Calculated properties

We ran r2SCAN meta-GGA on AlGaMg₃ (space group Immm) and found that its ρλ along the worst axis is 21.3 ×10⁻¹⁶ Ω m².
When Ga₂In₂Ag₇ (space group C2/m) is calculated with r2SCAN meta-GGA, the ρλ along the worst axis is 16.2 ×10⁻¹⁶ Ω m².